Computed values

We ran RPBE on r2SCAN geometries on silicon diffusion by exchange with a vacancy in Os-Al compound OsAl (Pm-3m, No. 221) (starting from Si on Os's site and a vacancy of Os, whose lowest pair has Si moved to Al's site) (remark: not checked against measurements; the host rearranges differently round the pair and the lone vacancy) and found that its vacancy–solute binding energy, positive for attraction is 0.95 eV.